Computed values

Calculations on an O atom (bonded to 1 In and 2 Zn; 3.28 Å from the defect) at interstitial H (charge +1; as a hydroxyl; nearest metals In at 2.6 Å, In at 2.6 Å, In at 3.0 Å, Ga at 3.0 Å and Zn at 3.3 Å) in reduced-density amorphous InGaZnO4 (ρ = 4.75 g cm⁻³) with r²SCAN (remark: not checked against measurements; a learned potential made the glass; without the cell's charged background, about 0.2 eV higher per unit of positive charge; with the core hole its sign may differ) yield an initial-state O 1s binding-energy shift (relative to its element's mean in the defect-free film) of -0.15 eV and an initial-state O 1s binding-energy shift (relative to the same atom without the defect) of -0.08 eV.